crystal; space group; theory; result
cubic MnNi₆Ge; No. 225; r²SCAN; "energy width of the hyperbolic regime 0.00 eV; chroma C* 4; L* colour parameter 83; CIELAB a* -3; CIE b* 3; lowest plasma energy ħω_p over all polarisations 4.02 eV"
monoclinic Li₂In₂GeS₆; No. 9; r2SCAN+rVV10; compression modulus 32 GPa
ThCr2Si2-type ScCo₂Si₂; -; r2SCAN with the coupling to phonons; γ (r2SCAN, with SOC correction if any) 5.63 mJ/(mol K²)
NaSr4Ge3; I4/mcm; r²SCAN; "rms electron velocity at the Fermi level 2.00 10⁵ m/s; ω_p,a 1.87 eV; ω_p,b 1.87 eV; ω_p (E ∥ c) 0.99 eV"